Simulation summary

Crystal; Case; Method; Remark; Tungsten character of the conduction band edge [%]; Difference in conduction band edge energy between spin channels (minority minus majority) [eV]
InGaZnO4 (space group R3m) with 6.25% W substitution on the Zn sublattice (7.7×10²⁰ cm⁻³); Ga/Zn layer-ordered crystal, charge-neutral dopants repeated periodically, cell at the pristine-host r2SCAN lattice, dopant site 3m, spin-orbit omitted; r²SCAN; not checked against measurements; 0.5; 0.021